DFT results

According to DFT-r2SCAN, a (10-12) slab of strontium zinc arsenide SrZn₂As₂ (space group #164) (outermost layer As, subsurface Zn, from the bulk band edges) has an ionization potential of 4.28 eV.
At the DFT-HSE06 level, a (110) slab of zinc gallium aluminum oxide ZnGaAlO₄ (space group #74) (outermost layer half a layer of Zn, subsurface 2 O, from the bulk band edges) shows an ionization potential of 7.57 eV.
According to DFT-r2SCAN, the (001) surface of Cu2BeSnS4 (space group I-42m) (ending in half a plane of Cu over 2 S, from the bulk band edges) has an ionization potential of 4.68 eV.
According to DFT-HSE06, the yavapaiite-type BaGe(PO₄)₂ (100) surface (outermost layer O, subsurface O and P, from the bulk band edges) has an ionization potential of 10.08 eV.
According to r2SCAN+rVV10, a (001) slab of Tl₃PS₄ (thallium tetrathiophosphate) (space group #62) (outermost layer Tl, subsurface S, 2 S (out of PS₂), P (out of PS₂) and 2 Tl, from the bulk band edges) has an ionization potential of 5.56 eV.
According to DFT-r2SCAN, a (1-10) slab of gadolinium molybdenum oxide Gd₂Mo₄O₁₅ (space group #2) (outermost layer O, subsurface Gd and O, from the bulk band edges) has an ionization potential of 7.00 eV.
At the r2SCAN+U level, a (100) slab of bonshtedtite (sodium iron carbonophosphate) (outermost layer O, subsurface O and NaFeO₂, from the bulk band edges) shows an ionization potential of 4.99 eV.
According to DFT-HSE06, the BaAgTeF (100) surface (space group #129) (outermost layer BaAgTeF, subsurface BaAgTeF, from the bulk band edges) has an ionization potential of 4.15 eV.
According to r2SCAN+rVV10, a (010) slab of indium gallium chloride InGa₂Cl₇ (space group #33) (outermost layer Cl, subsurface half a layer of Cl and Cl, from the bulk band edges) has an ionization potential of 7.02 eV.
At the DFT-r2SCAN level, the PtSi₃P₂ (20-3) surface (space group #1) (outermost layer PtSi₁.₅P (out of PtSi₂P), subsurface SiP, from the bulk band edges) shows an ionization potential of 5.25 eV.
At the DFT-r2SCAN level, the tetragonal double perovskite Sr₂CdWO₆ (001) surface (space group #87) (outermost layer CdWO₄, subsurface O, from the bulk band edges) shows an ionization potential of 5.95 eV.
At the DFT-HSE06 level, the (001) surface of LaLuO3 (space group Pnma) (ending in 2 O over O, from the bulk band edges) shows an ionization potential of 5.92 eV.
According to DFT-r2SCAN, a (100) slab of LaBO₃ (lanthanum borate) (space group #62) (outermost layer BO₃, subsurface 2 La, from the bulk band edges) has an ionization potential of 6.26 eV.
At the DFT-HSE06 level, a (0001) slab of barium lutetium oxide Ba₃Lu₄O₉ (space group #155) (outermost layer Lu, subsurface 3 O, from the bulk band edges) shows an ionization potential of 2.71 eV.
At the DFT-HSE06 level, the orthorhombic silicon diselenide (110) surface (outermost layer Se, subsurface Se and 2 Si, from the bulk band edges) shows an ionization potential of 6.20 eV.
According to DFT-HSE06, the Na₂UTeO₇ (110) surface (space group #40) (outermost layer O, subsurface O and O, from the bulk band edges) has an ionization potential of 7.84 eV.